gaseous RuOF3, name: trifluorooxoruthenium by PBE0-D3(BJ)//ωB97X-D3(BJ) (remark: not checked against measurements; a ground state's spin is unsure) -> adiabatic electron affinity Eea 3.36 eV, anion VDE 3.75 eV
gaseous ScCl(NHMe), name: chloro(methylamido)scandium by ωB97M-V//ωB97X-D3(BJ) (remark: not checked against measurements) -> adiabatic electron affinity Eea 1.03 eV